Calculated properties

At the MS-PBEl level, ordered RhNiAs₀.₅P₀.₅ in P4mm, #99 shows a density of states within about 0.2 eV of the Fermi level of 0.137 states/eV per atom.

According to optB86b-vdW, Ag1 Al2 Cu1 in Cm, #8 has a density of states within about 0.2 eV of the Fermi level of 0.327 states/eV per atom and a mean Fermi velocity of 9.346 10⁵ m/s.

At the r2SCAN+SOC level, fluorite-type AuIn₂ (ε_[111] = +1.6%, uniaxial) shows a density of states within about 0.2 eV of the Fermi level of 0.329 states/eV per atom, a mean Fermi velocity of 11.39 10⁵ m/s and a uniaxial stress, positive in tension of 0.650 GPa.

At the PBEsol level, Al1 V3 in Pm-3n, #223 (ε_[110] = +0.75%, uniaxial) shows a density of states within about 0.2 eV of the Fermi level of 1.602 states/eV per atom, a largest spin moment on one atom of 0.000 μB, an energy relative to the unstrained cell of -4.391 meV/atom and a uniaxial stress, positive in tension of -0.477 GPa.

At the LDA level, Sc4PAsBi2 in P2/m (+5.4% shear strain between [010] and [001]) shows a density of states within about 0.2 eV of the Fermi level of 0.305 states/eV per atom, an energy relative to the unstrained cell of 9.517 meV/atom and a shear stress of 2.570 GPa.

At the LDA level, Al1 Ge1 Y1 in P-6m2, #187 shows a density of states within about 0.2 eV of the Fermi level of 0.162 states/eV per atom and a mean Fermi velocity of 4.485 10⁵ m/s.

According to r²SCAN, Co1 Ga2 in P4/mmm, #123 (under biaxial strain of +1% in the (110) plane) has a density of states within about 0.2 eV of the Fermi level of 0.512 states/eV per atom, a mean Fermi velocity of 5.503 10⁵ m/s, a Drude plasma energy (mean over directions) of 5.878 eV, a resistivity times mean free path, ρλ (mean over directions) of 9.462 10⁻¹⁶ Ω m², an energy relative to the unstrained cell of 2.208 meV/atom and a mean in-plane stress, positive in tension of 2.375 GPa.

According to SCAN+rVV10, CsCl-type PdCu has a density of states within about 0.2 eV of the Fermi level of 0.928 states/eV per atom and a mean Fermi velocity of 3.171 10⁵ m/s.